Computed values

formula	space group	case	theory	remark	result
indium(III) antimonide	No. 216	substitutional Si on the Sb site at the (111) intrinsic stacking fault, charge -1	r²SCAN (VASP)	-	Bader charge of Si (on the site nearest the fault plane) -0.4 e; shortest Si-In distance (on the site nearest the fault plane) 2.618 Å; displacement of Si off its site (on the site nearest the fault plane) 0.01 Å; Bader charge of Si (far from the fault) -0.3 e; shortest Si-In distance (far from the fault) 2.616 Å; displacement of Si off its site (far from the fault) 0.00 Å
amorphous organosilicate dielectric (SiCOH) averaging 0.33 methyl groups per silicon atom (simulated as Si30C10O55H30)	-	reaction Si-O + NH3 → Si-NH2 + H-O of one molecule with one Si-O bond, at one 1.62 Å bond picked for a low transition state, with the attacked Si bonded to 4 O, and the leaving O to 2 Si at an angle of 122° to the bond, at the transition state	r²SCAN+rVV10	the glass is a bond-switching model	imaginary wavenumber with the rest of the glass held still 754 cm-1; distance from the attacked Si to the leaving O 2.04 Å; distance from the attacked Si to the molecule's N 1.82 Å; distance from the molecule's N to the transferred H 1.37 Å; distance from the leaving O to the transferred H 1.13 Å
clean (0001) surface of cobalt	-	C atom (bonded to 3 H and Si; one of 2 alike) of intact adsorbed SiMe2(NMe2)2, coverage 1.19 per nm²	r²SCAN on r²SCAN+rVV10 geometries	the hole is probably overscreened in this small cell	Bader charge of C (with the core hole, counting its charge) -1.45 e; adsorbate's gain of Bader electrons with the core hole (which overstates the charge transfer) 0.46
HfZrO4	Pc	Al on Zr's site next to interstitial H, polar orthorhombic phase, Hf and Zr in alternate (001) planes, charge -2, C1 symmetry, local vibrational mode: the 3rd highest of 3	HSE06 at r²SCAN's lattice	-	harmonic wavenumber (96-site cell, one k-point) 1131 cm-1
*CH3NC(CH3)NCH2O → *CH3NC(CH3)NCHO + *H over Cu(111)	-	-	optB88-vdW//rev-vdW-DF2	not checked against measurements	reaction energy (each species adsorbed separately) -0.32 eV
wurtzite GaN co-doped with Zn (16.7% of cation sites) and Ti (16.7% of cation sites)	-	(0001) film at 0% biaxial strain, one quasi-random Ga32Zn8Ti8N48 cell	PBEsol	not checked against measurements	static permittivity perpendicular to c (at fixed strain) 12.13; static permittivity along c (at fixed strain) 14.15
a Si dangling bond (backed by three O) near the interface of SiO2 on Si0.75Ge0.25(110) strained to Si	-	4.3 Å into the amorphous SiO2 from interface 2, total charge 0, reaction: Si• + HF → Si-F + H	HISS	one path at one site in one model; not checked against measurements	energy of the initial state relative to the neutral dangling bond alone and HF in the gas 0.04 eV; energy of the transition state relative to the neutral dangling bond alone and HF in the gas 0.92 eV; energy of the final state relative to the neutral dangling bond alone and HF in the gas -1.02 eV; reaction energy from separated reactants to separated products -1.12 eV
rock-salt magnesia	-	boron-for-magnesium substitution neighboring a fluorine-for-oxygen substitution, charge +1, Cs symmetry, local vibrational mode: the 2nd highest of 3	r2SCAN	its lab check passed, but had no case like this	harmonic wavenumber 769 cm-1; harmonic wavenumber (¹⁰B in place of ¹¹B at the defect's B) 793 cm-1
*AlHCl2 → *AlHCl + *Cl over Ru(0001)	-	-	r²SCAN+rVV10//rev-vdW-DF2	the same calculation in rev-vdW-DF2 missed its lab check; the saddle is mainly another motion than the bond's breaking	activation barrier from the adsorbed reactant 0.07 eV; energy of the transition state relative to the gas-phase reactant -3.28 eV
freestanding (10-10)-oriented film of wurtzite GaN (P63mc, 6 cation layers thick)	-	2×1 cell, with 1 NH3 taken up on each face per 33 Å² cell	r²SCAN+rVV10	the same calculation in HSE06 missed its lab check; sensitive to the arrangement of H; the k-mesh can miss a band edge	ionisation energy (from the bulk band edge, mean of both faces) 5.40 eV
AlHCl* dissociation to AlCl* + H* on the CoAl(110) surface exposing both Al and Co	-	-	RPBE//rev-vdW-DF2	-	activation barrier from the adsorbed reactant 0.02 eV
N on O's site in amorphous In-Ga-Zn oxide (In:Ga:Zn = 3:2:1)	-	at an O site originally bonded to Zn at 2.01 Å, In at 2.04 Å, In at 2.10 Å	HISS	a learned potential made the glass; not checked against measurements, and a related check on crystals missed; one site in one model	reaction energy of filling the O vacancy (negative if favourable) (from ½N2, charge 0 when empty and -1 when filled, Fermi level at the conduction band minimum) 0.35 eV; reaction energy of filling the O vacancy (negative if favourable) (from ½N2, charge +2 when empty and -1 when filled, Fermi level at the conduction band minimum) -0.10 eV
gaseous Ti(O)H2	-	name: dihydridooxotitanium	ωB97X-D3(BJ)	-	Hirshfeld charge on the Ti atom 0.71 e; Hirshfeld charge on the O atom -0.38 e; Hirshfeld charge on each H atom -0.17 e
ZnO (P63mc) with I on 2.78% of the O sites (1.2×10²¹ cm⁻³)	-	periodic array of neutral dopants, at the undoped r2SCAN lattice, no spin-orbit coupling	HSE06 on r²SCAN geometries	this method missed its lab check	optical effective mass along c (undoped host with as many electrons in rigid bands) 0.435 m_e; optical effective mass perpendicular to c (undoped host with as many electrons in rigid bands) 0.453 m_e
MnP-type RhSi(010) with 15.6 O atoms per nm², deposited at random and annealed	-	mean of 2 samples, 142 Å² surface cell	r2SCAN	not checked against measurements	fraction of reflected electrons that keep their in-plane wavevector 0.64; fraction of electrons reflected into another band 0.57
the gas-phase dissociative ionization e⁻ + In(O)H → InH⁺ + O + 2 e⁻	-	-	r²SCAN-D4//ωB97X-D3(BJ)	not checked against measurements	thermochemical threshold energy at 0 K 11.46 eV
gallium on the boron site in freestanding monolayer h-BN	-	-	rev-vdW-DF2	such values missed their lab check	transition level above valence band (0/-1) 3.52 eV; transition level relative to the vacuum level (0/-1) -2.45 eV
amorphous mixed oxide of indium, gallium and zinc in the atomic proportions 1:4:1	-	O atom (bonded to 2 Ga and 1 Zn; 2.52 Å from the defect) at an O vacancy holding one H (charge +1; as H on metal; the missing O was bonded to 3 Ga; nearest metals Ga at 1.8 Å, Ga at 2.0 Å, Ga at 2.1 Å, Ga at 2.8 Å and Ga at 3.4 Å)	r2SCAN	such values missed their lab check; a learned potential made the glass	quadrupole coupling C_Q of ¹⁷O 5.42 MHz; field-gradient asymmetry η 0.58
w-Al0.67Sc0.33N:B with B at 4.17% of cation sites	-	stress-free, one quasi-random Al30Sc16B2N48 cell, uniform polarization reversal through the layered hexagonal structure	PBEsol	the same calculation in r2SCAN+rVV10 missed its lab check; real films switch at far lower fields	intrinsic coercive field from the path's steepest slope (forward) 12.2 MV/cm; intrinsic coercive field from the path's steepest slope (backward) 12.5 MV/cm
oxidative addition [Rh(Me-amd)(CO)] + H2O → [RhH(Me-amd)(OH)(CO)] in the gas phase	-	Me-amd: N,N'-dimethylacetamidinate	ωB97M-V//ωB97X-D3(BJ)	-	Eckart tunneling factor at the highest transition state (100 °C) 2; Eckart tunneling factor at the highest transition state (200 °C) 1.5; Eckart tunneling factor at the highest transition state (300 °C) 1.3; Eckart tunneling factor at the highest transition state (400 °C) 1.2
gas-phase reaction As(SiMe3)Cl2 → AsCl2 + SiMe3	-	-	a collision-limit estimate on ωB97M(2)//PBE0-D3(BJ)	not checked against measurements	log10 of an upper bound on the high-pressure rate constant in s⁻¹ (200 °C) -10.9; log10 of an upper bound on the high-pressure rate constant in s⁻¹ (300 °C) -5.7; log10 of an upper bound on the high-pressure rate constant in s⁻¹ (400 °C) -2.0
CO adsorbed on Al/Rh-terminated RhAl(110)	-	1.01 nm² cell	rev-vdW-DF2	-	work function (7.9 per nm²) 5.32 eV; mean Bader charge per adsorbate (7.9 per nm²) -0.19 e; work function (9.9 per nm²) 5.38 eV; mean Bader charge per adsorbate (9.9 per nm²) -0.23 e; work function (11.9 per nm²) 5.45 eV; mean Bader charge per adsorbate (11.9 per nm²) -0.26 e
one copper atom on an unsupported 1H-MoSe2 monolayer with a pair of selenium vacancies stacked directly above one another in the two faces	-	at the transition state for passing through	r²SCAN+rVV10	-	distance from the sheet's mid-plane 0.00 Å; Bader charge of Cu -0.49 e; Hirshfeld moment of Cu 0.02 μB; net spin moment 1 μB; shortest Cu-Mo distance 2.22 Å; deformation energy of the sheet 2.84 eV
amorphous SiO2 with 4.1×10¹⁴ OH/cm²	-	reaction O-H* + AlEt3 → O-AlEt2* + C2H6 (AlEt3 = triethylaluminium) at a full inhibitor layer of (dimethylamino)trimethylsilane (bound by SiMe3(NMe2) + H* → SiC3H9* + C2H7N; 2.8 per nm²), 1.45 nm² cell	rev-vdW-DF2//r²SCAN+rVV10	not checked against measurements; one patch of a glass that a learned potential made; the slab has a lower form	transition-state energy (relative to the separated reactants) 1.16 eV; activation barrier (from the adsorbed state) 1.75 eV; shift of the transition-state energy by the inhibitor (inhibited less uninhibited surface, each at its best site) 2.05 eV; reaction energy (from the separated reactants to the adsorbed products) -1.89 eV; reaction energy (from the separated reactants to the separated products) -1.76 eV
hydroxylated rutile SnO2(110), with 4.7 terminal OH and 4.7 bridging OH per nm²	-	surface O atom (bonded to Sn, and to Hf of the adsorbate; level with the adsorbate-free surface's top heavy atom) beside the adsorbed product of the step O-H* + HfCl4 → O-HfCl3* + HCl, coverage 0.78 per nm²	r²SCAN ΔSCF on r²SCAN+rVV10 geometries	its lab check passed, but had no case like this; the product may have lower forms	core-level O 1s binding energy (from the vacuum level of the adsorbate-free surface, calibrated to one measured line) 535.20 eV; core-level O 1s binding-energy shift (relative to the substrate's own line) -0.80 eV; initial-state part of the O 1s shift (relative to the substrate's own line) -1.02 eV; final-state (screening) part of the O 1s shift (relative to the substrate's own line) 0.22 eV
bare (0001) surface of α-Al2O3	-	reaction Al* + 3 HCl(g) + 2 PMe3(g) → Al vacancy holding 3 H + AlCl3(PMe3)2(g) at a top Al atom (originally bonded to 3 O), 1.37 nm² cell	ωB97M-V//r²SCAN+rVV10	not checked against measurements	overall reaction energy per atom removed -3.59 eV
amorphous InGaZnO4 (cooled at 270 K/ps)	-	O atom (bonded to 1 In, 1 Ga and 2 Zn; 3.81 Å from the defect) at interstitial H (charge -1; as a hydroxyl; nearest metals Zn at 2.6 Å, Zn at 2.7 Å, Zn at 2.8 Å, In at 2.9 Å and In at 3.3 Å)	r2SCAN	not checked against measurements; a learned potential made the glass; metals trap two of the electrons, and in HSE06 such forms are almost never as stable as charge +1; includes a lasting rearrangement of the glass; without the cell's charged background, about 0.2 eV higher per unit of positive charge; with the core hole its sign may differ	initial-state O 1s binding-energy shift (relative to its element's mean in the defect-free film) 0.62 eV; initial-state O 1s binding-energy shift (relative to the same atom without the defect) -0.23 eV
GaMe3 adsorbed on bare Ge(100), with buckled dimers (p(2×2))	-	coverage 0.78 per nm², intact	rev-vdW-DF2//r²SCAN+rVV10	the same calculation in r2SCAN+rVV10 missed its lab check; distant slab atoms move, so it may depend on the cell's size; at best metastable, as a reacted form is lower in r2SCAN+rVV10	adsorption energy (negative if bound) -0.47 eV
perovskite-phase CaTiO3	-	(110) film at +2% biaxial strain, space group Pna21, pseudocubic axes a ≤ b, single domain at 0 K and fixed strain	r²SCAN+rVV10 with PBEsol's Born charges and ε∞	this method missed its lab check; the cell is polar, so this may be a frozen ferroelectric's response; r2SCAN+rVV10 overestimates undoped CaTiO3's permittivity	mean static permittivity 180; static permittivity normal to the film 218; static permittivity along a 234; static permittivity along b 234; static permittivity along c 72.9
cyclo-CH(SiI2)CHCHCHCH/CoSi(100) (Co/Si termination)	-	-	optB88-vdW//rev-vdW-DF2	the same calculation in rev-vdW-DF2 missed its lab check; a bond is so stretched that an adsorbate may be little more than its pieces	formation energy (against HI(g), SiH4(g), CH4(g) and H2(g)) 1.23 eV
amorphous In-Ga mixed oxide with a molar In-to-Ga ratio of 2:1	-	O atom (bonded to 2 In and 2 Ga; 2.58 Å from the defect) at an O vacancy holding two H (charge +2; as one H on metal and a hydroxyl; the missing O was bonded to 3 In and 1 Ga; nearest metals In at 2.1 Å, Ga at 2.1 Å, In at 2.4 Å, In at 2.6 Å and In at 3.3 Å)	r2SCAN	not checked against measurements; a learned potential made the glass; without the cell's charged background, about 0.2 eV higher per unit of positive charge; with the core hole its sign may differ	initial-state O 1s binding-energy shift (relative to its element's mean in the defect-free film) 0.56 eV; initial-state O 1s binding-energy shift (relative to the same atom without the defect) 0.49 eV
fluorinated anatase TiO2(101), with 10.3 F per nm²	-	ligand transfer F* + Si(CH3)4 → CH3* + SiF(CH3)3, which hands CH3 to a top Ti atom (originally bonded to 4 O and 2 F), 1.16 nm² cell	r²SCAN+rVV10	-	zero-point correction to the activation barrier (from the adsorbed state) -0.01 eV; zero-point correction to the transition-state energy (relative to the separated reactants) -0.01 eV; zero-point correction to the adsorption energy before reaction 0 eV; zero-point correction to the reaction energy (from the separated reactants to the separated products) -0.04 eV